{"compound": "K2MnHgCl6 (110)", "space_group": "P-1, No. 2", "system": "14.4 Å film", "method": "PBEsol", "remark": "not the ground state", "magnetic moment [μB/atom]": 0.5}
{"compound": "UHg2", "space_group": "P6/mmm", "system": "(10-10) surface, 17.6 Å film", "method": "r2SCAN", "magnetic moment [μB/atom]": 1.2}
{"compound": "Ir3Co4", "space_group": "P-1, No. 2", "method": "HSE06", "remark": "doubtful: the cells may be in different spin or electronic states, so their differences needn't come from the stated change", "magnetic moment [μB/atom]": 1.3}
{"compound": "BaMnPtO6 (11-20)", "space_group": "P312, No. 149", "system": "5.1 Å film", "method": "HSE06", "remark": "doubtful: the cells may be in different spin or electronic states, so their differences needn't come from the stated change", "magnetic moment [μB/atom]": 0.2}
{"compound": "TiMnSb", "space_group": "P63/mmc, No. 194", "method": "LDA", "remark": "doubtful", "magnetic moment [μB/atom]": 0.7}
{"compound": "MnPtSe4", "space_group": "P2/m", "method": "SCAN+rVV10", "magnetic moment [μB/atom]": 0.5}
{"compound": "double perovskite Ca2FeOsO6", "method": "SOGGA", "remark": "doubtful", "magnetic moment [μB/atom]": 0.2}
{"compound": "Mg2HfFeRh4", "space_group": "P4/mmm, No. 123", "method": "r2SCAN", "magnetic moment [μB/atom]": 0.5}
{"compound": "MnCoSe2", "space_group": "P-4m2, No. 115", "system": "two-dimensional structure, 2 layers", "method": "HSE06", "remark": "doubtful", "magnetic moment [μB/atom]": 0.5}
{"compound": "Fe4Zn3", "system": "film with its surfaces parallel to the (001) planes, about 10 Å thick ({100} on the underlying cubic axes), with Ag for the outermost Zn", "method": "HSE06", "magnetic moment [μB/atom]": 1.7}
{"compound": "Ni5In", "space_group": "Cmmm", "system": "(100) surface, 7.3 Å film", "method": "HSE06", "magnetic moment [μB/atom]": 0.6}
{"compound": "TiVCrMn", "space_group": "P4mm", "system": "(110) surface, 6.1 Å film", "method": "PBEsol", "remark": "doubtful", "magnetic moment [μB/atom]": 0.4}